First-principles data

With BEEF-vdW, we obtain for GaAl2As2Sb (space group Imm2) a calculated minimum vertical band gap of 0.861 eV.
With r²SCAN, we obtain for Li3Tl2Br5 (space group C2/m, No. 12) ((001)-plane biaxial strain: +0.5%) (remark: without LO-TO splitting) a maximum zone-center phonon frequency (no LO-TO splitting) of 342 cm⁻¹.
With HSE, we obtain for NbCuNi6 (space group Cmmm, No. 65) ((001)-plane biaxial strain: -3%) a lowest Γ-point phonon frequency excluding acoustic modes (imaginary reported as negative) of 85.47 cm⁻¹.
With GGA-PBEsol, we obtain for Cd2Si (space group Fm-3m, No. 225) an electronic density of states near the Fermi level (within about 0.2 eV) of 0.231 states/eV per atom, a mean Fermi speed of 9.388 10⁵ m/s, a G_H of 17.48 GPa, an isotropic Young's modulus in the Voigt–Reuss–Hill (VRH) scheme of 48.02 GPa, a stiffness matrix element C11 of 84.53 GPa and a stiffness matrix element C12 of 52.52 GPa.
With r2SCAN+rVV10, we obtain for Ba4SbBiO (space group I4mm, No. 107) a calculated minimum vertical band gap of 0.888 eV.
Calculations on PtCuAl2 (space group Fm-3m, No. 225) with EAM (force field) (remark: without LO-TO splitting) yield a maximum zone-center phonon frequency (no LO-TO splitting) of 251 cm⁻¹.
With GGA-PBEsol, we obtain for ikunolite (Bi4S3) a stiffness matrix element C33 of 43.00 GPa, a stiffness matrix element C44 of 28.11 GPa, a Poisson's ratio (Voigt–Reuss–Hill average) of 0.312, a speed of sound (longitudinal, polycrystalline) of 2.881 km/s, an isotropic aggregate V_S of 1.506 km/s and a Debye temperature from elastic wave velocities of 166.5 K.
Calculations on CGe2Si5 (space group P3m1, No. 156) (applied [11-20]–[1-100] shear of +1.5%) with rSCAN yield an electronic density of states near the Fermi level (within about 0.2 eV) of 0.057 states/eV per atom.